First-principles data

At the DFT-PBEsol level, tetragonal ScZrRuIn in P4mm shows a min. optical phonon freq. at Γ (imag. as negative) of 106.3 1/cm.
At the DFT-PBEsol level, hexagonal Zr3IrGa5 in P-62m shows a min. optical phonon freq. at Γ (imag. as negative) of 116.3 1/cm.
According to DFT-PBEsol, tetragonal FeCoPtNi in I-4m2 has a min. optical phonon freq. at Γ (imag. as negative) of 168.9 1/cm.
According to DFT-PBEsol, Ba2Ca2SbBiS in I4mm has a min. optical phonon freq. at Γ (imag. as negative) of 45.24 1/cm.
According to DFT-PBEsol, orthorhombic TiRh5 in Cmmm has a min. optical phonon freq. at Γ (imag. as negative) of 143.7 1/cm.
According to DFT-PBEsol, trigonal Nb2W3Mo4 in P-3m1 has a min. optical phonon freq. at Γ (imag. as negative) of 117.9 1/cm.
According to MACE-MPA-0 (machine-learned potential), monoclinic WSb2S in C2/m has a min. optical phonon freq. at Γ (imag. as negative) of 32.61 1/cm.
At the PET-OMat-S (machine-learned potential) level, tetragonal Cu4MnSe4 in I-42m shows a min. optical phonon freq. at Γ (imag. as negative) of 62.99 1/cm.